{"formula": "La6ZnGa", "sg": "I4/mmm, No. 139", "xc": "r²SCAN", "plasma frequency [eV]": 2.85, "Fermi velocity vF (rms) [×10⁵ m/s]": 3.81, "ρλ [×10⁻¹⁶ Ω m²]": 24.9, "lowest Drude plasma frequency [eV]": 1.43, "largest principal value of ωp [eV]": 3.33, "ρ0λ along the best axis [×10⁻¹⁶ Ω m²]": 18.6}
{"formula": "MgCu4Sn-type YMgNi4", "xc": "r²SCAN", "plasma frequency [eV]": 3.61, "Fermi velocity vF (rms) [×10⁵ m/s]": 3.45, "ρλ [×10⁻¹⁶ Ω m²]": 13.9, "degree of spin polarization of the current [%]": -26}
{"formula": "CoNi4Pt7", "sg": "P-1, No. 2", "xc": "r²SCAN", "plasma frequency [eV]": 4.44, "Fermi velocity vF (rms) [×10⁵ m/s]": 3.35, "ρλ [×10⁻¹⁶ Ω m²]": 10.3, "lowest Drude plasma frequency [eV]": 4.08, "largest principal value of ωp [eV]": 4.98, "ρ0λ along the best axis [×10⁻¹⁶ Ω m²]": 8.64}
{"formula": "CaGaP", "sg": "Pnma, No. 62", "xc": "r²SCAN", "plasma frequency [eV]": 1.00, "Fermi velocity vF (rms) [×10⁵ m/s]": 4.20, "ρλ [×10⁻¹⁶ Ω m²]": 224, "lowest Drude plasma frequency [eV]": 0.76, "largest principal value of ωp [eV]": 1.36, "ρ0λ along the best axis [×10⁻¹⁶ Ω m²]": 131}
{"formula": "Ca3PdPt2", "sg": "Cmmm, No. 65", "xc": "r²SCAN", "plasma frequency [eV]": 3.77, "Fermi velocity vF (rms) [×10⁵ m/s]": 6.62, "ρλ [×10⁻¹⁶ Ω m²]": 25.2, "lowest Drude plasma frequency [eV]": 3.42, "largest principal value of ωp [eV]": 4.04, "ρ0λ along the best axis [×10⁻¹⁶ Ω m²]": 23.1}
{"formula": "FeRhPdCu", "sg": "F-43m, No. 216", "xc": "r²SCAN", "plasma frequency [eV]": 5.04, "Fermi velocity vF (rms) [×10⁵ m/s]": 6.68, "ρλ [×10⁻¹⁶ Ω m²]": 14.5, "degree of spin polarization of the current [%]": 55}
{"formula": "Sc5Sn4", "sg": "P63/mcm, No. 193", "xc": "r²SCAN", "plasma frequency [eV]": 1.80, "Fermi velocity vF (rms) [×10⁵ m/s]": 2.09, "ρλ [×10⁻¹⁶ Ω m²]": 35.3, "lowest Drude plasma frequency [eV]": 1.44, "largest principal value of ωp [eV]": 2.35, "ρ0λ along the best axis [×10⁻¹⁶ Ω m²]": 20.9}
{"formula": "ordered Nb7W0.5Mo0.5", "sg": "Cmmm, No. 65", "xc": "r²SCAN", "plasma frequency [eV]": 6.49, "Fermi velocity vF (rms) [×10⁵ m/s]": 4.86, "ρλ [×10⁻¹⁶ Ω m²]": 6.16, "lowest Drude plasma frequency [eV]": 5.60, "largest principal value of ωp [eV]": 7.66, "ρ0λ along the best axis [×10⁻¹⁶ Ω m²]": 4.48}